First-principles data

compound, system, method, remark, ¹¹⁵In quadrupole coupling C_Q (eQV_zz/h) [MHz]
low-density a-InGaZnO₄ (ρ = 4.75 g/cm³), "In atom (bonded to 5 O; to 6 O without the defect; 2.42 Å from the defect) at an O vacancy (charge 0; the missing O was bonded to 2 In and 1 Ga; nearest metals Ga at 1.9 Å, In at 1.9 Å, In at 2.4 Å, Zn at 3.3 Å and Zn at 3.4 Å)", LAK on r2SCAN geometries, "such values missed their lab check, which had only other elements; a learned potential made the glass; the structure isn't a minimum in HSE06", 180